Calculated properties

compound & space group & case & functional & result \\
\hline
Lu2Ti0.5Sn1.5O7 & Fd-3m & random alloy & r2SCAN meta-GGA & mixing energy 4.1 meV/atom; regular solution parameter Ω 0.121 eV per shared site; mass density 8.24 g/cm3; volume in excess of the Vegard's law prediction 0.1 % \\
ZrFeSi$_{0.25}$P$_{0.75}$ & Pnma, no. 62 & random alloy & r2SCAN meta-GGA & mixing energy -4.6 meV/atom; regular solution parameter Ω -0.073 eV per shared site; net spin magnetization 0.00 μB/atom; mass density 6.65 g/cm3; volume in excess of the Vegard's law prediction 0.0 % \\